Task: estimate the DFT (r2SCAN) result for tetragonal PdSiTi4 (P4/mcc).
Answer: mean Bader charge (Ti) 0.86 e, mean Bader charge (Pd) -1.62 e and mean Bader charge (Si) -1.83 e

Q: What does r2SCAN with spin–orbit coupling give for monoclinic O6Sr3U (P21/c)?
A: The valence spin splitting is 0.00 meV, the valence spin splitting coefficient α is 0.00 eV Å, the conduction spin splitting is 0.00 meV and the conduction spin splitting coefficient α is 0.00 eV Å.

Task: estimate the DFT (r2SCAN) result for UHg2 (P6/mmm).
Answer: plasma frequency 2.71 eV, rms Fermi velocity 3.65 ×10⁵ m/s, resistivity times mean free path 28.0 ×10⁻¹⁶ Ω m², lowest plasma frequency 2.28 eV, highest plasma frequency 3.41 eV and resistivity times mean free path along best axis 18.5 ×10⁻¹⁶ Ω m²

Task: estimate the DFT (r2SCAN) result for Eu3Pt2 (R-3).
Answer: mean Bader basin volume (Eu) 22.8 Å³ and mean Bader basin volume (Pt) 33.1 Å³

Task: estimate the DFT (r2SCAN) result for hexagonal Sn5Ti6.
Answer: elastic constant (C11) 190 GPa, elastic constant (C12) 83.1 GPa, elastic constant (C13) 58.8 GPa, elastic constant (C33) 221 GPa and elastic constant (C44) 64.5 GPa

Q: What does DFT (r2SCAN) give for rhombohedral AsCuSSi (R3m)?
A: The bulk over shear modulus is 1.86, the longitudinal sound speed is 5.78 km/s, the transverse sound speed is 3.24 km/s, the mean sound speed is 3.60 km/s, the Debye temperature is 402 K and the minimum lattice thermal conductivity is 0.96 W/(m K).

Q: What does DFT (r2SCAN) give for Ba6SrMg5 (Immm)?
A: The shear modulus is 8.3 GPa, the Young's modulus is 21.1 GPa, the Poisson ratio is 0.26, the density is 3.21 g/cm³, the hydrostatic bulk modulus is 14.8 GPa and the universal anisotropy index is 2.9.

Q: What does DFT (r2SCAN) give for AgIn5 (Cmmm)?
A: The width of hyperbolic range is 0.00 eV and the mean interband ε2 from 800 to 2500 nm is 63.

Q: What does DFT (r2SCAN) give for Hf5In2 (C2/m)?
A: The mean Bader charge (Hf) is 0.43 e and the mean Bader charge (In) is -0.99 e.

Task: estimate the DFT (r2SCAN) result for hexagonal Ba5BrO15Re3 (P63cm).
Answer: bulk modulus 58 GPa

Task: estimate the r2SCAN+U result for orthorhombic CaNiO8Os2 (Cmmm).
Answer: states at Fermi level with spin-orbit coupling 0.28 per eV per atom

Q: What does r2SCAN+rVV10 give for triclinic C8H12O4 (P-1)?
A: The energy above hull is 156 meV/atom, the cohesive energy is 4.64 eV/atom and the density is 1.47 g/cm³.

Q: What does hybrid DFT (HSE06) give for monoclinic Cl6FrW (C2/c)?
A: The theoretical band gap is 1.3 eV.

Task: estimate the DFT (r2SCAN) result for tetragonal IrSi2V2 (P4/mbm).
Answer: absorption of a small sphere in water (400 to 700 nm) 11 μm²/μm³ and absorption of a small sphere in water (700 to 1350 nm) 3.2 μm²/μm³

Q: What does r2SCAN+U+rVV10 give for triclinic Br8Fe2RbSn (P1)?
A: The hole density of states mass is 4.5 m_e, the effective density of valence states at 300 K is 2.4e+20 per cm³ and the distance to the next valence band of its spin is 0.33 eV.

Q: What does DFT (r2SCAN) give for orthorhombic Ca6GaIn5 (Cmmm)?
A: The elastic constant (C44) is 40.5 GPa, the elastic constant (C55) is 40.8 GPa and the elastic constant (C66) is 9.4 GPa.